Compound & Space group & Case & Method & Density of states effective mass of holes calculated with the HSE06 hybrid functional [m0] \\
\hline
tetragonal Ag2BeGeSe4 & I-4, #82 & - & HSE06 with spin-orbit coupling where it matters, at 300 K & 0.67 \\
monoclinic ordered BeTe0.2S0.8 & P2_1, #4 & carriers: holes & HSE06 with spin-orbit coupling where it matters, at 300 K & 0.83 \\
orthorhombic MgBe2SeS2 & Imm2, #44 & - & HSE06 with spin-orbit coupling where it matters, at 300 K & 2.02 \\
monoclinic Be4ZrN4 & C2/c, #15 & - & HSE06 with spin-orbit coupling where it matters, at 300 K & 0.97 \\
tetragonal PbI2 (lead iodide) & I4_1/amd, #141 & - & HSE06 with spin-orbit coupling where it matters, at 300 K & 1.11 \\
triclinic CH3NH3TlGe2Cl6 & P1, #1 & carriers: holes & HSE06 with spin-orbit coupling where it matters, at 300 K & 0.78 \\
rhombohedral In7Te10 & R32, #155 & - & HSE06 with spin-orbit coupling where it matters, at 300 K & 1.72 \\
Mg2CdZn2S5 & Pmm2 & carriers: holes & HSE06 with spin-orbit coupling where it matters, at 300 K & 1.07 \\
Mg2ZnBeTe4 & I-4 & - & HSE06 with spin-orbit coupling where it matters, at 300 K & 0.94 \\
orthorhombic Be2Ga5P5Se2 & Imm2, #44 & carriers: holes & HSE06 with spin-orbit coupling where it matters, at 300 K & 0.77 \\
orthorhombic Mg4InPTe4 & Imm2, #44 & carriers: holes & HSE06 with spin-orbit coupling where it matters, at 300 K & 0.76 \\
monoclinic Ag2Al6AsP3S4 & Pm, #6 & carriers: holes & HSE06 with spin-orbit coupling where it matters, at 300 K & 0.96 \\
orthorhombic Ga3AsS3 & P222_1, #17 & carriers: holes & HSE06 with spin-orbit coupling where it matters, at 300 K & 0.77 \\
monoclinic AgMgBeAlTe4 & Pc, #7 & carriers: holes & HSE06 with spin-orbit coupling where it matters, at 300 K & 0.56 \\
orthorhombic MgBe3TeSe3 & Pmn2_1, #31 & carriers: holes & HSE06 with spin-orbit coupling where it matters, at 300 K & 0.58 \\
monoclinic MgZnAl2GeTe3 & P2_1, #4 & carriers: holes & HSE06 with spin-orbit coupling where it matters, at 300 K & 0.61 \\